When the Cu4Si (110) surface (#87) (t_film = 7.9 Å) is calculated with r²SCAN, the γ_surf is 1.75 J/m². When Mg2Pt3Sc2 (#166) is calculated with GGA-PBEsol (remark: without LO-TO splitting), the highest-frequency Γ mode without LO–TO splitting is 303 cm⁻¹. We ran r²SCAN on scandium substituting for indium (Sc_In) in rock-salt InSe (with 12.5% scandium) and found that its lattice parameter a is 5.876 Å, its average of the 6 shortest interatomic distances from the doping site is 2.754 Å and its volumetric strain based on volume per atom is 0.694 %. We ran HSE on a neutral tantalum-site vacancy (V_Ta) (site 1 of 5) in C2N3Ta5 (#8) (30-atom supercell, elemental reference states) (remark: doubtful: it includes the strain energy of another functional's geometry) and found that its formation enthalpy is 4.18 eV.